Computed values

initially bare Al(110), then modified (added O: 1.1 per nm²), recoil ejection of Al from the surface, kick along the outward normal to the Al atom, which has 6 Al-Al and 1 Al-O bonds to the surface and lies 0.43 Å below the highest atom, 0.90 nm² cell at 0 K, one trajectory after a recoil of 5.551 eV / r2SCAN molecular dynamics / attractive force drawing Al back to the surface after 8.53 fs 0.92 eV/Å / attractive force drawing Al back to the surface after 17.57 fs 0.92 eV/Å / attractive force drawing Al back to the surface after 25.48 fs 1.27 eV/Å / attractive force drawing Al back to the surface after 35.68 fs 1.64 eV/Å / attractive force drawing Al back to the surface after 47.13 fs 1.70 eV/Å / attractive force drawing Al back to the surface after 58.12 fs 1.47 eV/Å